Calculated properties

B3LYP-D4/C-PCM predicts that the third transition state in the aqueous cleavage of the Si-As bond of SiF3-AsH2 (a cluster model of arsenic-doped silicon) by OH⁻ (3 further explicit waters, etchant at 1 mol/L, associative path; at this point: H transfer) has an internuclear distance of the scissile Si–As bond to the leaving group of 4.249 Å and an absolute value of the imaginary frequency of 335 cm⁻¹.